surface obtained by adding 3.5 F atoms per nm² to bare W(110), recoil ejection of WF from the surface, WF with its shared ligands kicked outward normal to the surface, its W bonded to 10 surface W atoms and its F atoms making 1 bonds to surface W, W 1.57 Å under the uppermost atom, 0.85 nm², 0 K, one run at 11.69 eV recoil; r2SCAN molecular dynamics; normal component of the WF kinetic energy after 177.03 fs: 0.91 eV; normal component of the WF kinetic energy after 239.14 fs: 0.55 eV